Computed values

Within DFT (PBEsol), CaPdAu4 [No. 38] is found to have a lattice parameter a of 4.542 angstrom, a unit-cell parameter b of 5.459 angstrom, a c of 9.481 angstrom, a density of 13.20 g/cm³, a mean NN distance of 2.804 angstrom and an average bond length from Ca to its 18 closest atoms of 3.421 angstrom.
La6Sb3Se2S [No. 12] (uniaxial [010] strain of +1.5%) was studied in CHGNet 0.3.0 (machine-learned potential), where its lowest Γ-point phonon frequency excluding acoustic modes (imaginary reported as negative) equals 31.05 cm⁻¹.
NbZn2Ga [P4/mmm] (-0.75% uniaxial strain along [100]) was studied in r2SCAN meta-GGA, where its c equals 3.989 angstrom, its density equals 8.165 g/cm³, its mean NN distance equals 2.735 angstrom, its minimum first-shell coordination distance d_min of Ga equals 2.735 angstrom, its longest Ga bond length in the first coordination shell equals 2.785 angstrom and its average transverse strain equals 0.199 %.
AlB2P2As [No. 119] ((001)-plane biaxial strain: +2%, cell clamped out of plane) was studied in r2SCAN meta-GGA, where its mean NN distance equals 2.120 angstrom, its minimum first-shell coordination distance d_min of Al equals 2.326 angstrom and its longest Al bond length in the first coordination shell equals 2.326 angstrom.